First-principles data

ordered Ta0.5Nb0.5Co2 (space group No. 216) by PBEsol => density of states within about 0.4 eV of the Fermi energy 1.455 states/eV per atom
(110)-oriented cubic aluminum phosphide surface, 5.8 Å thick film by PET-OMAD-S+D3(BJ) (machine-learned potential) => E_surf 1.3 J m-2
Bi2Sb2Se3Te3 (space group No. 8), neutral Sb vacancy defect (site 2 of 2), 30-atom simulation cell, with respect to the elemental phases by MACE-MPA-0+D3(BJ) (machine-learned potential) => defect formation enthalpy ΔH_f 1.4 eV
Sc2InAl2N5 (space group No. 12) by PBE => B_0 199 GPa
Sb2S3 (space group R-3m), neutral S-on-Sb antisite, under +1.5% of biaxial strain in the (0001) plane, 35-atom cell by LDA (remark: doubtful: the moment doesn't fit the electron count, so bands are partly filled on this k-mesh) => M_tot per cell 0.896 μ_B, largest single-site spin moment (m_max) 0.191 μ_B
FeB-type TiSi (space group Pnma), (100) surface, 6.4 Å film by PBEsol (remark: doubtful: it includes the strain energy of another functional's geometry) => E_surf 2.7 J m-2
NiAs-type BiNi by SevenNet-l3i5 (machine-learned potential) => atomic volume 20 Å³/atom
K2NaGaAs2 (space group No. 15), Pb dopant on a Ga site, 1 out of 4 by r²SCAN => calculated E_LUMO − E_HOMO 0.000 eV
zinc-blende BP (space group F-43m), (110) surface, 9.6 Å film by SCAN => ionization potential 5.8 eV
(100)-oriented CsCNS surface (space group No. 62), 7.9 Å thick film by r²SCAN => mean NN distance 1.795 Å, distance between the top and bottom atomic planes of the slab 7.593 Å, minimum interatomic distance 1.185 Å
CsRbFCl (space group P4mm) by LDA => atomic volume 31 Å³/atom
Tl4Ga4SeSTe6 (space group No. 38) by PBE => conduction-band effective mass 0.54 m_0
GaIn3O6 (space group R3) by SevenNet-l3i5 (machine-learned potential) => heat of formation -1.6 eV per atom
Ge2Sb2Te5 (GST) (space group No. 8) by PET-OMat-S (machine-learned potential) => heat of formation -0.1 eV per atom [observed: Ge2Sb2Te5 (layered tetradymite-like, P-3m1): formation enthalpy = -96.16 kJ/mol (298 K, silver-saturated, extrapolated from 455-505 K, EMF of galvanic cells)]
t-hafnium oxide, Nb dopant on a Hf site, (001)-oriented, in-plane biaxial strain of -2%, 1 of 8 sites doped by r²SCAN => calculated maximum gap around the Fermi energy 3.314 eV, calculated E_LUMO − E_HOMO 0.261 eV [observed: undoped HfO2 (phase not stated): band gap = 5.78 eV]
TaNbO5 (space group No. 6), neutral interstitial Li, 28-atom simulation cell, with respect to the elemental phases by LAK (remark: doubtful: it includes the strain energy of another functional's geometry) => defect formation enthalpy ΔH_f -1.7 eV
2H-tungsten ditelluride by optB86b-vdW => atomic volume 25 Å³/atom
(110)-oriented PbSi5 surface (space group No. 12), 11.6 Å thick film by PBEsol => mean NN distance 2.393 Å, distance between the top and bottom atomic planes of the slab 11.19 Å, minimum interatomic distance 2.316 Å
HfNb5N6 (space group C2/m) by PBE => a-axis length 16.24 Å, length of lattice vector b 3.114 Å, cell parameter along the c axis 5.510 Å, ρ 9.142 g/cm³, mean NN distance 2.196 Å, conventional unit cell angle β 108.6 degrees
Zr3CN2 (space group P-3m1), (10-10) surface, 5.6 Å film by PET-OMAD-S (machine-learned potential) => E_surf 3.0 J m-2
ScAlSb2 (space group No. 160), Mg dopant on a Sc site, 1 out of 7 by HSE06 => calculated maximum gap around the Fermi energy 1.164 eV, calculated E_LUMO − E_HOMO 0.153 eV, largest single-site spin moment (m_max) 0.053 μ_B
Ta3NbN4O4 (space group No. 8), C dopant on a N site (next to 1 Nb and 1 Ta), 8.33% C substitution by r²SCAN => M_tot per cell 1 μ_B, largest single-site spin moment (m_max) 0.360 μ_B
SrAuSi3 (space group I4mm), (100) surface, 6.6 Å film by LDA => density of states within about 0.2 eV of the Fermi energy 0.488 states/eV per atom
(010)-oriented Si2GeN4 surface (space group No. 11), 7.4 Å thick film by PET-OMAD-S (machine-learned potential) => E_surf 2.5 J m-2